Simulation summary

crystal & system & theory & remark & result \\
\hline
polar Pca2_1 Hf0.5Zr0.5O2(001) slab between the Ta faces of two TaN(111) electrodes shorted together & 8 cation planes thick, ordered alloy, rock-salt TaN strained to fit the film, abrupt single-domain model, polarization counted from cubic fluorite, with 1/2 F added for each outermost cation at its top interface, at the bottom electrode & spin-polarized r²SCAN+rVV10 on geometries relaxed without spin & the same calculation in r2SCAN+rVV10 missed its lab check; an electrode reconstructed; includes any change in the interface's bonding & change in the electron barrier on polarization switching (pointing away from the electrode minus toward it) -0.80 eV \\
wurtzite-phase AlN(0001) layer between two platinum (111) contacts held at the same potential & 8 cation planes thick, fcc Pt strained to fit the film, abrupt single-domain model, with 1 N removed and 1 O added for each outermost cation at its top interface, at the top electrode & r²SCAN+rVV10 & this method missed its lab check; an electrode reconstructed; includes any change in the interface's bonding & change in the electron barrier on polarization switching (pointing away from the electrode minus toward it) 2.05 eV; effective screening length 0.070 Å \\
short-circuited capacitor of tetragonal P4mm PbTiO3(001) with VN(001) electrodes & 16 cation planes thick, ending in TiO2 below and PbO above, rock-salt VN strained to fit the film, abrupt single-domain model, at the bottom electrode & r²SCAN+rVV10 & this method missed its lab check; the electrode is strained by up to 5.3%; sensitive to spin; carriers spilled into the film in r2SCAN+rVV10, so barriers and fields reflect a pinned band edge, not the interface; electrons in the film probably pin an interface's barrier; sensitive to the k-mesh; includes any change in the interface's bonding & change in the electron barrier on polarization switching (pointing away from the electrode minus toward it) 0.27 eV \\
ZrN/Zn0.67Mg0.33O/ZrN stack in short circuit ((0001)-oriented wurtzite film, Zr-terminated (111) electrodes) & monodomain film with 8 cation planes, chemically ordered with the minority cation in zigzag chains, lattice mismatch taken up by straining the rocksalt ZrN & r²SCAN+rVV10 & this method missed its lab check; an interface reacted; carriers spilled into the film in r2SCAN+rVV10, so barriers and fields reflect a pinned band edge, not the interface; includes any change in the interface's bonding & change in the electron barrier on polarization switching (pointing away from the electrode minus toward it) 0.83 eV; effective screening length 0.047 Å \\
TiN/Al0.67Sc0.33N/TiN stack in short circuit ((0001)-oriented wurtzite film, Ti-terminated (111) electrodes) & 8 cation planes thick, ordered alloy with zigzag chains of the rarer cation, rock-salt TiN strained to fit the film, abrupt single-domain model, with 1/3 N removed and 1/3 O added for each outermost cation at its top interface, at the top electrode & PBEsol on r²SCAN+rVV10 geometries & the same calculation in r2SCAN+rVV10 missed its lab check; the electrode is strained by up to 5.6%; a band edge may be pinned at the Fermi level; includes any change in the interface's bonding & change in the electron barrier on polarization switching (pointing away from the electrode minus toward it) -0.39 eV \\
NiAl/Zn0.67Mg0.33O/NiAl stack in short circuit ((0001)-oriented wurtzite film, Al-terminated (001) electrodes) & 8 cation planes, zigzag-chain ordered alloy of the minority cation, CsCl-type NiAl clamped to the film's in-plane lattice parameter, single-domain film & RPBE on r²SCAN+rVV10 geometries & the same calculation in r2SCAN+rVV10 missed its lab check; an interface reacted; sensitive to the k-mesh; carriers spilled into the film in r2SCAN+rVV10, so barriers and fields reflect a pinned band edge, not the interface; includes any change in the interface's bonding & change in the electron barrier on polarization switching (pointing away from the electrode minus toward it) -0.35 eV \\
short-circuited Pt(111)/Hf0.5Zr0.5O2(111)/Pt(111) capacitor with the film in the ferroelectric Pca2_1 phase & 6 cation planes thick, ordered alloy, fcc Pt strained to fit the film, abrupt single-domain model, polarization counted from cubic fluorite, with Al in place of all the outermost cations and 1/2 O removed for each outermost cation at its top interface, at the top electrode & LDA on r²SCAN+rVV10 geometries & the same calculation in r2SCAN+rVV10 missed its lab check; an electrode reconstructed; includes any change in the interface's bonding & change in the electron barrier on polarization switching (pointing away from the electrode minus toward it) -0.45 eV \\
short-circuited capacitor of tetragonal P4mm PbZr0.5Ti0.5O3(001) with TiC(001) electrodes & 16 cation planes thick, ending in (Zr,Ti)O2 below and PbO above, ordered alloy, rock-salt TiC strained to fit the film, abrupt single-domain model, at the bottom electrode & RPBE on r²SCAN+rVV10 geometries & the same calculation in r2SCAN+rVV10 missed its lab check; the electrode is strained by up to 7.7%; carriers spilled into the film in r2SCAN+rVV10, so barriers and fields reflect a pinned band edge, not the interface; includes any change in the interface's bonding & change in the electron barrier on polarization switching (pointing away from the electrode minus toward it) 0.94 eV \\